{"formula": "AgRhS2", "sg": "R3m, rhombohedral", "xc": "SOGGA", "bulk modulus [GPa]": 112}